Simulation summary

formula	case	functional	remark	q_Bader(reacting C) at the TS [e]	q_Bader(reacting Si) at the TS [e]	q_Bader(reacting H) at the TS [e]
otherwise H-covered diamond(110)	reaction SiH3* → SiH2* + H* (decomposition of an adsorbed fragment; the group's H moves to a surface C atom that is bonded to its site) at two bonded surface atoms (C-SiH3 and bare C), 1.07 nm² cell	r2SCAN+rVV10	the reference surface relaxed to a lower form; charges from the smooth valence density	-0.07	2.23	-0.33